Relaxed structures from a DFT study of Ga on Al's site next to O on N's site in AlN (P63mc)

They can include metastable forms, forms that only their symmetry keeps from distorting, and reference structures, such as a clean host or a free molecule. Many lattices were held, and may come from another functional. Learned potentials proposed many of the starting structures, and made any amorphous part.

A supercell with the defect (79 Al, 1 Ga, 79 N and 1 O atoms, net moment 1 μB), relaxed in HSE06:
160
Lattice="-12.4285 0 0 6.2142 -5.3817 9.9579 -1.5536 13.4542 0" pbc="T T T"
Al -6.199 1.796 0.005
Al -3.126 1.803 0.01
Al -10.887 4.476 0.008
Al -4.668 4.491 0.002
Al -1.579 4.513 0.011
Al -12.432 7.172 0.001
Al -9.32 7.165 0
Al -10.861 9.839 0.005
Al -7.762 9.862 -0.001
Al -4.66 9.87 -0.001
Al -6.206 12.561 0
Al -3.098 12.57 0.005
Ga -12.465 1.831 0.102
N -10.871 -0.879 1.873
N -7.765 -0.899 1.897
N -4.663 -0.894 1.902
N -1.553 -0.886 1.906
N -9.339 1.781 1.877
N -6.223 1.795 1.905
N -3.126 1.798 1.911
N -10.888 4.483 1.91
N -7.78 4.475 1.894
N -4.668 4.485 1.902
N -1.569 4.501 1.912
N -9.324 7.174 1.901
N -6.219 7.172 1.902
N -3.111 7.184 1.898
N -0.004 7.178 1.903
N -10.872 9.864 1.905
N -7.766 9.865 1.902
N -4.661 9.869 1.902
N -1.548 9.878 1.894
N -0.061 1.83 2.073
Al -10.901 0.911 2.493
Al -7.775 0.894 2.485
Al -4.673 0.898 2.497
Al -1.596 0.896 2.541
Al -9.335 3.581 2.485
Al -6.221 3.588 2.489
Al -3.114 3.591 2.5
Al -0.022 3.627 2.543
Al -10.877 6.281 2.491
Al -7.775 6.271 2.481
Al -4.66 6.279 2.483
Al -1.561 6.292 2.496
Al -9.318 8.968 2.491
Al -6.214 8.968 2.487
Al -3.102 8.977 2.481
Al 0.001 8.973 2.489
Al -10.873 11.664 2.483
Al -7.767 11.658 2.489
Al -4.661 11.665 2.484
Al -1.551 11.673 2.483
N -9.325 -1.791 4.382
N -6.215 -1.797 4.392
N -3.108 -1.788 4.382
N 0.003 -1.788 4.385
N -7.775 0.898 4.386
N -4.67 0.898 4.396
N -1.577 0.89 4.43
N 1.551 0.897 4.396
N -9.328 3.583 4.387
N -6.218 3.587 4.39
N -3.108 3.587 4.4
N -0.005 3.614 4.432
N -7.774 6.271 4.38
N -4.653 6.274 4.381
N -1.554 6.286 4.396
N 1.555 6.283 4.392
N -9.314 8.972 4.393
N -6.208 8.965 4.393
N -3.096 8.972 4.379
N 0.005 8.972 4.388
Al -7.771 -0.897 4.975
Al -4.662 -0.897 4.978
Al -1.555 -0.902 4.989
Al 1.554 -0.894 4.983
Al -9.327 1.791 4.983
Al -6.222 1.792 4.98
Al -3.121 1.795 4.998
Al -0.009 1.799 4.971
Al -7.773 4.478 4.975
Al -4.663 4.482 4.979
Al -1.563 4.495 4.998
Al 1.556 4.493 4.993
Al -9.32 7.177 4.977
Al -6.213 7.156 4.951
Al -3.107 7.18 4.978
Al 0.002 7.179 4.982
Al -7.762 9.865 4.981
Al -4.645 9.872 4.952
Al -1.546 9.87 4.974
Al 1.557 9.87 4.975
N -3.076 -3.579 6.843
N -6.207 7.14 6.841
N -6.181 -3.604 6.899
N 0.013 -3.587 6.873
N 3.118 -3.584 6.874
N -7.769 -0.901 6.873
N -4.66 -0.901 6.877
N -1.551 -0.903 6.887
N 1.555 -0.897 6.882
N -6.218 1.788 6.881
N -3.114 1.79 6.893
N -0.002 1.794 6.88
N 3.105 1.794 6.882
N -7.768 4.478 6.877
N -4.659 4.474 6.877
N -1.558 4.487 6.893
N 1.559 4.489 6.89
N -9.316 7.177 6.876
N -3.104 7.175 6.88
N 0.006 7.177 6.883
Al -6.155 8.933 7.361
Al -6.214 -1.794 7.473
Al -3.107 -1.796 7.455
Al 0.004 -1.797 7.471
Al 3.109 -1.793 7.471
Al -7.771 0.894 7.47
Al -4.665 0.891 7.476
Al -1.554 0.895 7.466
Al 1.55 0.898 7.468
Al -6.213 3.583 7.467
Al -3.107 3.583 7.476
Al 0.001 3.588 7.467
Al 3.108 3.587 7.472
Al -7.765 6.274 7.451
Al -4.65 6.264 7.466
Al -1.547 6.281 7.473
Al 1.56 6.283 7.475
Al -3.09 8.97 7.467
Al 0.011 8.973 7.468
Al 3.115 8.971 7.474
O -4.243 -4.737 9.127
N -1.509 -4.487 9.369
N 1.555 -4.482 9.368
N 4.603 -4.492 9.361
N -3.122 -1.817 9.358
N -0.001 -1.794 9.371
N 3.098 -1.786 9.374
N -6.246 -1.718 9.357
N -4.661 0.892 9.376
N -1.555 0.887 9.37
N 1.551 0.902 9.37
N 4.648 0.915 9.369
N -6.211 3.585 9.369
N -3.096 3.573 9.375
N 0.004 3.585 9.37
N 3.11 3.6 9.371
N -4.627 6.23 9.368
N -7.75 6.297 9.355
N -1.539 6.274 9.371
N 1.564 6.281 9.375
Al -3.064 -3.603 9.942
Al -6.172 7.128 9.939
Al -1.561 -0.908 9.951
Al -0.004 1.792 9.957
Al 3.101 1.806 9.956
Al 4.668 4.491 9.951
Al -3.091 7.167 9.952
